Q: What does LAK on r2SCAN geometries give for an In atom (bonded to 5 O; to 6 O without the defect; 2.60 Å from the defect) at an O vacancy holding one H (charge +1; as H on metal; the missing O was bonded to 4 In; nearest metals In at 2.0 Å, In at 2.5 Å, In at 2.6 Å, In at 3.4 Å and In at 4.2 Å) in amorphous oxide with a metal composition of In:Ga:Zn = 10:1:1 (remark: such values missed their lab check, which had only other elements; a learned potential made the glass)?
A: The ¹¹⁵In quadrupolar coupling constant C_Q is 211 MHz.

Task: estimate the r2SCAN meta-GGA result for manganese impurity atoms dissolved in Al1 Os1 (space group Pm-3m, #221) (rich limits set by the pure elements or spontaneous vacancies, ignoring other compounds) (remark: this method missed its lab check; this route is in doubt).
Answer: equilibrium activation energy for diffusion by the Os vacancy mechanism, relative to its most stable site (Os-rich limit) 4.52 eV and equilibrium activation energy for diffusion by the Os vacancy mechanism, relative to its most stable site (Al-rich limit) 3.41 eV

Task: estimate the PBEsol on HSE06 geometries result for Al on Zr's site next to N on O's site in monoclinic ZrO2 (space group P21/c) (charge -1, spin 1/2, on the O site with 3 Zr at a mean 2.09 Å, about C1 symmetry, nucleus: Zr with 6 O at 2.04 to 2.29 Å and 1 N at 2.20 Å, 2.2 Å from the atom with the most spin) (remark: this charge is never the stable one; the isotropic part lacks core polarization).
Answer: axial hyperfine parameter b of ⁹¹Zr (defined by A∥ = a + 2b) -1.17 MHz

Task: estimate the r2SCAN meta-GGA result for F trapped at a vacancy of Si in MoSi2 (space group I4/mmm) (remark: not checked against measurements).
Answer: base-10 logarithm of the number of vacancies per host atom needed to bind half of the fluorine atoms at 100 °C -57.1, base-10 logarithm of the number of vacancies per host atom needed to bind half of the fluorine atoms at 400 °C -31.8 and base-10 logarithm of the number of vacancies per host atom needed to bind half of the fluorine atoms at 800 °C -20.0

Task: estimate the r2SCAN meta-GGA result for a Ga atom (neighbours O at 1.83, 1.83, 1.84 and 1.92 Å; nearest metal Zn at 3.05 Å) in amorphous Ga-Zn mixed oxide with a molar Ga-to-Zn ratio of 1:2 (defect-free, quenched sample 3) (remark: not checked against measurements; a learned potential made the glass).
Answer: Ga 1s BE shift (initial state only) vs. mean Ga BE of the defect-free film -0.32 eV

Q: What does ωB97M-V//ωB97X-D3(BJ) give for the abstraction reaction B(CH3)3 + OH → B(CH2)(CH3)2 + H2O in the gas phase (remark: this method missed its lab check on activation energies)?
A: The ΔH‡ (298 K, doublet path, vs. separated reactants) is 0.1 kJ/mol.

Task: estimate the HSE06 at r2SCAN's lattice result for the scandium–chlorine complex (Sc_Si–Cl_C) in 4H-silicon carbide (4H polytype, charge -1, C1 symmetry, atom: the defect's Cl, with 3 Si and 1 Sc as neighbours).
Answer: Einstein frequency along the stiffest axis (all other atoms fixed) 358 cm-1

Q: What does TASK give for a regular O atom (as a self-trapping site) near the interface of amorphous Al2O3 on amorphous InGaZn4O7 (3.0 Å into the amorphous Al2O3 from interface 1, at a site bonded to 2 Al) (remark: one site in one model; one charge is only metastable; the glass itself may hold the carrier; the same calculation in HSE06 missed its lab check)?
A: The E(+1/0) − EV, with EV of amorphous InGaZn4O7 is -0.77 eV.

Q: What does r2SCAN+rVV10//rev-vdW-DF2 give for the SiH3CH3* → SiH2CH3* + H* step on Ni-terminated δ-Ni2Si(100), indexed with b < a < c, at an Cl precoverage of 5.7 nm⁻² (1.05 nm² cell) (remark: not checked against measurements; the layer rearranges into a higher form than its reference, and a lower one may exist)?
A: The ΔrE for separately adsorbed species is -0.21 eV.

Q: What does TASK on r2SCAN geometries give for Y-doped GaSb (F-43m, 5.5×10²⁰ cm⁻³, 3.12% of Ga sites substituted) (periodic array of neutral dopants, at the undoped r2SCAN+rVV10 lattice, site symmetry 3m, no spin-orbit coupling) (remark: not checked against measurements; another form is close in energy, and other methods may prefer it)?
A: The height of the L valley above the bottom of the conduction band in the pure host is 0.225 eV, the change in L-valley energy upon doping, measured from the conduction band edge is -0.076 eV, the CBM-referenced energy of the pristine host's conduction valley at 0.81 of the Γ→X path is 0.684 eV and the doping-induced change in the Δ-valley energy (k = 0.81 ΓX) relative to the conduction band edge is -0.240 eV.

Task: estimate the HSE06 hybrid DFT result for interstitial O near the interface of orthorhombic HfO2(100) on amorphous SiO2 (0.5 Å into the amorphous SiO2 from interface 1, bonded to 1 Hf + 1 O at charge +1, bonded to 1 Hf + 1 Si at charge -2) (remark: one site in one model; this method missed its lab check).
Answer: position of the +1/-2 level above the valence-band top of orthorhombic HfO2 2.03 eV, E_CBM(orthorhombic HfO2) − ε(+1/-2) 4.00 eV, E(+1/-2) − EV, with EV of amorphous SiO2 2.59 eV and EC − Et (+1/-2, a-SiO2) 4.89 eV

Task: estimate the LAK on r2SCAN geometries result for an In atom (bonded to 6 O; 3.65 Å from the defect) at an O vacancy with one H 2.1 Å away (charge -1; as H on metal; the missing O was bonded to 2 In and 1 Ga; the metals nearest to the vacant site are Ga at 1.6 Å, In at 2.0 Å, In at 2.2 Å, In at 3.7 Å and Ga at 3.7 Å) in amorphous In-Ga oxide (In:Ga = 1:1) (remark: such values missed their lab check, which had only other elements; a learned potential made the glass; it may ionize in a larger cell; metals trap two of the electrons, and in HSE06 such forms are almost never as stable as charge +1).
Answer: ¹¹⁵In quadrupolar coupling constant C_Q 193 MHz

Q: What does DFT (PBEsol) give for the band of the bend of CH bonded to two C and Ru (the 5th highest in wavenumber of 6 such; 7 modes per cell) at the reacting site after the step Ru(EtCp)2 → C14H17Ru* + H* (Ru(EtCp)2 dissociates at a C-H bond of an ethyl's CH3) on Ir(111) with 0.25 ML of O in fcc hollows, (2×2) (1.0 nm² cell) (remark: not checked against measurements; the product may have lower forms)?
A: The integrated IR absorption intensity per cell, polarised along the surface normal is 4.7 km/mol.

Task: estimate the r2SCAN molecular dynamics result for the recoil ejection of MoCl from the surface of Cl-modified Mo(110) (7.2 Cl nm⁻² added to the bare surface) (kick along the outward normal to the group MoCl as a whole with ligands that it shared with its neighbours, which has 10 Mo-Mo, 1 Mo-Cl and 2 Cl-Mo bonds to the surface and whose Mo lies 1.90 Å below the highest atom, 0.84 nm² cell at 0 K) (remark: this method missed its lab check on differences between elements' cohesive energies; it probably has to squeeze past another atom; the threshold for a recoil of one of its atoms alone could be quite different).
Answer: minimum recoil energy for ejection 10.1 eV and threshold recoil energy divided by the unrelaxed removal energy 1.24

Task: estimate the harmonic transition-state theory on rev-vdW-DF2 result for the reaction Ru(PhEt)(chd)* → Ru(cyclo[CH2CHCHCHCHCH])(PhEt)* + H* on Ru(0001) precovered with 7.5 CO per nm² (1.59 nm² cell, PhEt: ethylbenzene, chd: 1,3-cyclohexadiene) (remark: this method missed its lab check on clean surfaces' barriers; any barrier to entering the layer is left out; may be too fast, as any rise to the separated fragments isn't counted).
Answer: log10(reaction probability per collision from the gas) at 300 °C, site blocking by the layer ignored 0.0

Task: estimate the HSE06 on r2SCAN+rVV10 geometries result for tetragonal (P42/nmc) Hf0.5Zr0.5O2 with Ca on 6.25% of the cation sites and Ta on 12.5% of the cation sites (stress-free, one quasi-random Hf13Zr13Ta4Ca2O64 cell) (remark: not checked against measurements; the tetragonal cell is distorted, and is tetragonal only on average).
Answer: highest occupied electronic level measured from that of the polar Pca2_1 structure, with energies lined up at the anions -0.18 eV and conduction-band-minimum shift from the polar Pca21 phase's value, anion-aligned 0.26 eV